First-principles data

Ag3AsO4 [P-43n], +3% biaxial strain parallel to (001); r²SCAN; density 6.511 g/cm³; mean distance to the nearest neighbour 1.953 Å; shortest distance from Ag to its first shell of neighbours 2.339 Å; longest distance from Ag to its first shell of neighbours 2.432 Å; strain normal to the (001) plane -3.897 % [experiment: unstrained Ag3AsO4 (P-43n): density 6.657 g/cm³ (298 K)]
CsYSTe [R3m]; EV93; mean electronic relative permittivity 5.500; long-wavelength refractive index (mean over directions) 2.345; birefringence (extraordinary less ordinary index) -0.266